First-principles data

Within r2SCAN+U, LaFe12O19 [P63/mmc] is found to have an O 2p orbital occupancy per atom of 5.2 and a centre of gravity of the occupied O 2p states with respect to the top of the valence band of -4.41 eV.
tetragonal AuFeBr4 [P-42c] was studied in r2SCAN+U+rVV10, where its Fe 3d orbital occupancy per atom equals 6.0, its centre of gravity of the occupied Fe 3d states with respect to the top of the valence band equals -6.09 eV, its Au 5d orbital occupancy per atom equals 9.8, its centre of gravity of the occupied Au 5d states with respect to the top of the valence band equals -2.05 eV, its Br 4p orbital occupancy per atom equals 5.4 and its centre of gravity of the occupied Br 4p states with respect to the top of the valence band equals -2.64 eV.
orthorhombic Zn3Ba4Si [Pmm2] was studied in r2SCAN meta-GGA, where its Ba 5p orbital occupancy per atom equals 6.0, its band center ε_5p − EF of occupied Ba states equals -14.33 eV, its Zn 3d orbital occupancy per atom equals 10, its band center ε_3d − EF of occupied Zn states equals -7.32 eV, its Si 3p orbital occupancy per atom equals 4.2 and its band center ε_3p − EF of occupied Si states equals -1.97 eV.
triclinic C11H7NO2 [P-1] was studied in r2SCAN+rVV10, where its C 2p orbital occupancy per atom equals 2.7, its centre of gravity of the occupied C 2p states with respect to the top of the valence band equals -4.74 eV, its H 1s orbital occupancy per atom equals 0.7, its centre of gravity of the occupied H 1s states with respect to the top of the valence band equals -5.92 eV, its O 2p orbital occupancy per atom equals 4.6 and its centre of gravity of the occupied O 2p states with respect to the top of the valence band equals -3.75 eV.